Simulation summary

| Crystal | Space group | Case | Method | Remark | Result |
|---|---|---|---|---|---|
| monoclinic ZrO2 | - | Co substituting for Zr (CoZr), charge 0, spin 5/2, about C1 symmetry, nucleus: O with 1 Co at 2.07 Å and 3 Zr at 2.16 to 2.28 Å, 2.07 Å from the atom with the most spin | r²SCAN on HSE06 geometries | in a test radical the isotropic part was over 25% off the all-electron value | Fermi contact hyperfine coupling a_iso of ¹⁷O -10.8 MHz; A_dip(¹⁷O) (A∥ = A_iso + 2A_dip) -3.44 MHz |
| the first transition state in the aqueous cleavage of the Si-O bond of Si(OH)3-OB(OH)2 (a cluster model of borosilicate glass) by two HF | - | 3 further explicit waters, etchant at 1 mol/L, its parts already together, associative path; at this point: Si-F forms and 3 H transfers | ωB97M-V/SMD//B3LYP-D4 | - | Si–O(leaving group) Wiberg bond index 0.62; IAO charge on the central Si atom 1.93 e; IAO partial charge of the leaving oxygen atom -0.87 e; Wiberg index for the partially formed Si-F bond 0.20 |
| single Hf adatom at a triangular-microfacet step edge (B step) on the (111) face of Al | - | - | RPBE | the same calculation in r2SCAN+rVV10 missed its lab check on barriers; the adatom is metastable, as it's lower once it enters or rearranges the surface | hopping activation energy on the upper side of the step, on the terrace 0.169 eV; migration barrier along the step bottom, by hopping 0.183 eV; energy barrier for an adatom at the upper step edge to hop down to the lower terrace 0.864 eV; ES barrier for descent by hopping, E_saddle(step) − E_saddle(terrace) 0.838 eV; step-edge exchange barrier for downward transport, referenced to the adatom at the upper edge 0.033 eV; saddle-point energy for step descent by exchange relative to the terrace-diffusion saddle point 0.008 eV |
| 4H-SiC | P63mc, No. 186 | Ti–Ge defect pair (TiSi–GeSi), 4H polytype, charge 0, on the Si site with 4 C at 1.89 to 1.90 Å and the Si site with 4 C at 1.88 to 1.89 Å, atom: Ti with 4 C at 2.00 to 2.01 Å, part of the defect | HSE06 ΔSCF on r²SCAN geometries | such values missed their lab check, which had only other elements | Ti 2p core-level binding energy shift relative to substitutional Ti on the Si site in charge state 0 -0.04 eV |
| hydroxylated α-cristobalite SiO2(101) (single silanols, 4.9 OH/nm²) | - | surface O atom (bonded to Si, and to Mo of the adsorbate; 0.3 Å below the adsorbate-free surface's top heavy atom) beside the adsorbed product of the step O-MoCl4* + H2O2 → O-MoCl3(OOH)* + HCl (earlier: MoCl5 binds at O-H and loses Cl as HCl), surface concentration Γ = 0.61 nm⁻² | HSE06 ΔSCF on r²SCAN+rVV10 geometries | its lab check passed, but had no case like this; the product may have lower forms | binding energy E_b of the oxygen 1s level with respect to the vacuum level of the surface without adsorbates (calibrated to one measured line) 537.94 eV; XPS chemical shift of O 1s from the substrate component -0.01 eV |
| bixbyite Sc2O3 | - | F–Al defect pair (FO–AlSc), charge -1, C1 symmetry, atom: the defect's Al, with 5 O and 1 F as neighbours | RPBE at r²SCAN's lattice | - | Einstein wavenumber ν̃_E in the stiffest direction with the remaining atoms held fixed (supercell of 80 sites, one k-point) 435 1/cm |
| a 6-atom W cluster on bare rutile TiO2(110) | - | lowest form found, unreacted with the surface | PBEsol | the same calculation in r2SCAN+rVV10 missed its lab check; the program warned about an electronic state; depends on the slab's thickness | energy per atom above the bulk-metal reference 2.35 eV; E_b/n relative to isolated gas-phase atoms (positive = bound) 6.79 eV |
| α-Al2O3 | R-3c | La on Al's site next to interstitial Cu, charge +3, spin 1, about C1 symmetry, nucleus: O with 1 Cu at 1.91 Å and 4 Al at 1.95 to 2.11 Å, 1.91 Å from the atom with the most spin | HSE06 | - | site-projected net spin of p character (PAW sphere) 0.147 electrons |